Computed values

Cs₂ZnS₂ (#72) | HSE06 hybrid DFT | theoretical E_gap 3.66 eV
Co3Si (Fm-3m), no spin | r2SCAN meta-GGA | volume 10.2 Å³/atom